PET-OMat-S (machine-learned potential) predicts that Sn3SiGeC3 in R3m, No. 160 has a cell volume per atom of 17.5 Å³ per atom.
PET-OMAD-S (machine-learned potential) gives Ag4Na2S3 in C2/m, No. 12 a B0 of 40 GPa.
DFT-PBEsol predicts that the Si3GeSn2 (100) surface in Imm2, No. 44 (4.1 Å film, hydrogen-capped) has a CBM depth below vacuum of 3.49 eV.
PBE+D3(BJ) gives WTaS4 in Cm, No. 8 a D(E) averaged from about 0.2 eV below to about 0.2 eV above EF of 0.405 states/eV per atom, a G_VRH of 43.59 GPa, a modulus of elasticity (Hill average) of 105.8 GPa and a Poisson's ratio (Hill) of 0.214.
MACE-MPA-0 (machine-learned potential) predicts that the AlIn2Sb3 (100) surface in I-4m2, No. 119 (6.8 Å film) has a surface energy of 0.43 J m⁻².
r2SCAN+rVV10 gives LiF in Pm-3m a calculated bandgap of 8.82 eV. As measured, LiF (Fm-3m) has a band gap of 13.6 eV (direct).
optB88-vdW gives CoAl3 in Pm-3m, No. 221 a B0 of 124 GPa.
DFT-PBEsol predicts that a neutral Ni-on-Al antisite in RhNiAl2 in P4/mmm (32-atom cell) has a D(E) averaged from about 0.4 eV below to about 0.4 eV above EF of 0.449 states/eV per atom.